Calculated properties

## tetragonal silver indium telluride (AgInTe2) in I-42d, #122
r²SCAN+rVV10 results
share of the equilibrium shape on {001}: 0.0 %